r²SCAN gives Ca₃Al₂P₄ (space group C2/c, no. 15) a net spin moment of 0.00 μ_B/atom.

GGA-PBE gives a polycrystal of Al + 0.3% Ca with 200 nm grains separated by Σ5(310) boundaries an E_seg of -1.51 eV.